Calculated properties

Task: estimate the PBE result for the (110) surface of rock-salt ClLi [Fm-3m] (3.6 Å thick layer).
Answer: calculated lowest direct bandgap 5.228 eV
In the lab, bulk ClLi (rock salt, Fm-3m) shows a band gap of 9.4 eV (mostly low-temperature values).

Q: What does r2SCAN give for the (100) surface of Cd2SSe2Zn [I-4m2] (6.3 Å thick layer)?
A: The calculated lowest direct bandgap is 1.994 eV.

Q: What does r2SCAN give for the (001) surface of rock-salt SnTe (15.7 Å thick layer)?
A: The calculated lowest direct bandgap is 0.517 eV.
Measurements on bulk SnTe (rock-salt, Fm-3m) find a band gap of 0.3 eV (0 K, direct).

Task: estimate the vdW-DF result for the hafnium tin sulfide HfSnS4 [Imma].
Answer: calculated lowest direct bandgap 0.397 eV

Task: estimate the HSEsol result for a film with its surfaces parallel to the (010) planes of calcium fluoride CaF2 (thickness ≈ 7 Å, Br substituted for the outermost F).
Answer: calculated lowest direct bandgap 6.520 eV

Q: What does HSE06 give for the (10-10) surface of KSnAs [P63mc] (7.1 Å film)?
A: The calculated lowest direct bandgap is 1.088 eV.

Task: estimate the HSE06@PBE result for a film with its surfaces parallel to the (11-20) planes of indium gallium arsenide In2GaAs3 (approximately 11 Å thick, {110} in cubic notation, with antimony replacing the outermost arsenic).
Answer: calculated lowest direct bandgap 1.102 eV

Task: estimate the HSE06 result for the (10-10) surface of wurtzite BrLi (14.3 Å thick layer).
Answer: calculated lowest direct bandgap 6.125 eV
Experimentally, bulk BrLi (NaCl structure, Fm-3m) has a band gap of 7.6 eV.